Calculated properties

formula, space group, case, method, result
W3Te4Se2, "C2/c, No. 15", -, DFT-HSE06, V/N 26.2 Å^3/atom
GeSi2As3, P63/mcm, -, r²SCAN+rVV10, V/N 23.1 Å^3/atom
ZrMo2O8, P-31c, -, r²SCAN+rVV10, shear modulus μ 18 GPa; Young modulus 46 GPa
Cs3Ag, "Cmcm, No. 63", no spin, DFT-r2SCAN, ρ 2.45 g/cm3; E_coh 1.19 eV atom⁻¹; Fermi-level density of states 0.646 per eV per atom
Ca16Zr6TiSn9N32, "C2/m, No. 12", carriers: electrons, "HSE06 with spin-orbit coupling where it matters, over all directions", effective mass of electrons 0.46 mₑ
La2MgHfO6, P21/c, temperature: 600, Boltzmann equation in r²SCAN, "avg. lattice thermal conductivity (LTC) at 600 K with the r2SCAN meta-GGA 2.23 W/m-K; lowest principal lattice thermal conductivity at 600 K from the phonon Boltzmann equation with r2SCAN force constants 2.00 W/m-K; r2SCAN Boltzmann-transport lattice thermal conductivity anisotropy (highest/lowest direction) at 600 K 1.18; mean relative phonon linewidth at 600 K (BTE, r2SCAN) 5.93 %; relative coherence contribution to the lattice thermal conductivity at 600 K (BTE, r2SCAN) 26.97 %"
Y8P3S4, "C2/m, No. 12", -, "Meep, on r²SCAN", extinction ratio of the wire-grid polariser at a wavelength of 365 nm 14.1 dB; wire-grid transmission for the passed polarisation at 365 nm 69 %
PbFe2O4, Pnma, -, r²SCAN+U, ρ 7.79 g/cm3; decomposition energy (negative if stable) 104 meV per atom
InAlAs2, "R3m, No. 160", carriers: holes, "PBEsol, with the gap widened to HSE06's", ion-clamped dielectric constant (Eg increased to the HSE06 value) 9.9; ε_static (Eg widened to the HSE06 value) 12.2
Mo2IrB3, "Cmcm, No. 63", -, r²SCAN+rVV10, bulk elastic modulus 328 GPa
La2Th3Sn3B, P63/mcm, -, DFT-r2SCAN, bulk elastic modulus 63 GPa
Cu3Au-type HfPt3, -, -, "Meep, on r²SCAN", extinction ratio of the wire-grid polariser at a wavelength of 193 nm 18.4 dB; wire-grid transmission for the passed polarisation at 193 nm 29 %
Bi12SiO20, "I23, No. 197", -, "Meep, on r²SCAN with the gap of HSE06", extinction ratio of the wire-grid polariser at a wavelength of 248 nm 19.8 dB; wire-grid transmission for the passed polarisation at 248 nm 47 %
Ca6Ta7N14, "R-3, No. 148", -, DFT-PBEsol, ΔHf -1.37 eV atom⁻¹
ThPa2Te2, "I4/mmm, No. 139", (1 0 5)-oriented surface, r²SCAN+rVV10, surface energy σ 1.01 J m-2
Sr7Sn2Bi2, "R-3m, No. 166", "temperature: 900, bands: hse06, carriers: holes, doping: 19", strained cells' stresses (r²SCAN), longitudinal modulus CL as entered in AMSET 46 GPa